DFT results

1. diamond cubic Si (space group Fd-3m), Au on Si's site next to N on Si's site, charge 0, spin 1, about C3v symmetry, nucleus: Si with 3 Si at 2.34 Å and 1 Au at 2.41 Å, 2.41 Å from the atom with the most spin, mean of 3 alike: r2SCAN on HSE06 geometries (remark: the ground state is unsure) net spin within the atom's Voronoi cell 0.251 electrons
2. corundum (Al2O3), C–H defect pair (C_Al–H_i), charge -1, spin 1/2, about C1 symmetry, nucleus: C with 1 H at 1.05 Å and 2 O at 1.40 to 1.42 Å, part of the defect and with the most spin: r2SCAN on HSE06 geometries (remark: this charge is never the stable one) net spin within the atom's Voronoi cell 0.706 electrons
3. β-Si3N4 (space group P63/m), S on N's site, charge -2, spin 1/2, on the N site with 3 Si at a mean 1.74 Å, about C1 symmetry, nucleus: Si with 3 N at 1.77 to 1.85 Å and 1 Si at 2.44 Å, 3.03 Å from the atom with the most spin: PBEsol on HSE06 geometries (remark: this charge is never the stable one) net spin within the atom's Voronoi cell 0.091 electrons
4. baddeleyite-type HfO2, F–vacancy defect pair (FO–VO), charge 0, spin 1/2, on the O site with 4 Hf at a mean 2.20 Å and the O site with 3 Hf at a mean 2.08 Å, about C1 symmetry, nucleus: Hf with 6 O at 2.08 to 2.23 Å, 3.28 Å from the atom with the most spin: HSE06 net spin within the atom's Voronoi cell 0.143 electrons, site-projected net spin of p character (PAW sphere) 0.002 electrons, integrated d spin density inside the atomic PAW sphere 0.101 electrons
5. zinc-blende Si0.5Ge0.5, B–vacancy defect pair (BSi–VSi), an ordered alloy, charge -1, spin 1, about Cs symmetry, nucleus: Si with 4 Ge at 2.40 to 2.41 Å, 9.67 Å from the atom with the most spin, mean of 2 alike: HSE06 net spin within the atom's Voronoi cell 0.018 electrons, integrated s spin density inside the atomic PAW sphere 0.001 electrons, site-projected net spin of p character (PAW sphere) 0.007 electrons
6. 4H-SiC, Ni replacing Si (NiSi), 4H polytype, charge -1, spin 3/2, on the hexagonal site of Si, about C3v symmetry, nucleus: Si with 4 C at 1.85 to 1.90 Å, 3.08 Å from the atom with the most spin, mean of 3 alike: r2SCAN on HSE06 geometries net spin within the atom's Voronoi cell 0.015 electrons
7. α-quartz SiO2, interstitial Cu (Cu_i), charge +2, spin 1/2, about C1 symmetry, nucleus: O with 2 Si at 1.63 to 1.67 Å, 2.4 Å from the atom with the most spin: r2SCAN on HSE06 geometries net spin within the atom's Voronoi cell 0.020 electrons
8. cassiterite (SnO2), N replacing O (NO), charge +2, spin 1/2, about C1 symmetry, nucleus: Sn with 6 O at 1.99 to 2.29 Å, 3.3 Å from the atom with the most spin: DD-PBE0 on HSE06 geometries (remark: this charge is never the stable one) net spin within the atom's Voronoi cell 0.007 electrons
9. c-In2O3, N–F defect pair (N_O–F_i), charge -1, spin 1/2, about C1 symmetry, nucleus: In with 5 O at 2.14 to 2.29 Å and 1 N at 2.18 Å, 2.18 Å from the atom with the most spin: DD-PBE0 on HSE06 geometries (remark: a lower, rearranged state exists) net spin within the atom's Voronoi cell -0.005 electrons
10. sinoite (Si2N2O), Ti replacing Si (TiSi), charge -1, spin 1/2, about C1 symmetry, nucleus: Si with 1 O at 1.63 Å and 3 N at 1.67 to 1.74 Å, 3.01 Å from the atom with the most spin: DD-PBE0 on HSE06 geometries net spin within the atom's Voronoi cell 0.009 electrons
11. InGaZnO4 (space group P2/m, #10), N–Sn defect pair (NO–SnGa), Ga and Zn ordered in rows, charge +1, spin 1/2, on the O site with 2 Ga and 2 Zn at a mean 2.03 Å, about C1 symmetry, nucleus: Sn with 4 O at 1.96 to 2.14 Å and 1 N at 2.03 Å, part of the defect, 2.03 Å from the atom with the most spin: r2SCAN on HSE06 geometries net spin within the atom's Voronoi cell -0.008 electrons
12. anatase (TiO2), Cu replacing Ti (CuTi), charge 0, spin 3/2, about C2v symmetry, nucleus: Ti with 6 O at 1.88 to 1.98 Å, 3.75 Å from the atom with the most spin, mean of 2 alike: DD-PBE0 on HSE06 geometries (remark: a lower, rearranged state exists) net spin within the atom's Voronoi cell 0.017 electrons
13. ordered Hf0.5Zr0.5O2 (space group Pc, #7), La replacing Zr (LaZr), polar orthorhombic phase, Hf and Zr in alternate (001) planes, charge +1, spin 1, about C1 symmetry, nucleus: Hf with 7 O at 2.02 to 2.27 Å, 7.73 Å from the atom with the most spin: r2SCAN on HSE06 geometries (remark: a lower, rearranged state exists; the defect's images may have set the spin's place) net spin within the atom's Voronoi cell 0.007 electrons